{"formula": "EtCp* + O* → cyclo[C(CH2CH3)CCHCHCH]* + OH* on Ru(10-15)", "xc": "rev-vdW-DF2", "C–H distance in the transition state, breaking bond [Å]": 1.53, "d(H–O) at the transition state for the incipient bond [Å]": 1.17, "magnitude of the imaginary vibrational wavenumber at the saddle point, slab kept rigid [1/cm]": 1136, "q_Bader(ads) at the TS [e]": -1.17, "ΔE_ZPE‡ for the forward reaction [eV]": -0.18}
{"formula": "a-InGaZnO4 at a low density of 4.75 g/cm³", "case": "metal with a share of the trapped electrons at interstitial H (charge -1; with two electrons trapped on metals)", "xc": "HSE06 ΔSCF on r2SCAN geometries", "remark": "not checked against measurements; a learned potential made the glass; without the cell's charged background, about 0.2 eV higher per unit of positive charge; most sites may ionize in a larger cell; some sites include a lasting rearrangement of the glass; most sites are probably less stable than at charge +1", "average Zn 2p binding energy shift for 7 sites occupied by Zn, with respect to the Zn average in the defect-free film [eV]": -0.25, "minimum Zn 2p core-level binding-energy shift over 7 Zn sites (relative to the Zn mean in the defect-free film) [eV]": -0.57, "Zn 2p binding energy minus its mean over Zn atoms in the defect-free film, highest of 7 sites where the atom in question is Zn [eV]": 0.19}
{"formula": "gas-phase ion-pair formation e⁻ + Al(MeCp)Me2 → Al(MeCp)Me⁺ + CH3⁻ + e⁻", "xc": "PBE0-D3(BJ)//ωB97X-D3(BJ)", "remark": "not checked against measurements", "E_th (thermochemical, 0 K) [eV]": 8.18}
{"formula": "a-InGaZnO (In:Ga:Zn = 1:3:2)", "case": "O atom (bonded to 2 In and 1 Zn at 2.05 to 2.22 Å), melt-quench model no. 7, without defects", "xc": "LAK on r2SCAN geometries", "remark": "such values missed their lab check; a learned potential made the glass", "oxygen-17 quadrupolar coupling C_Q [MHz]": 5.06}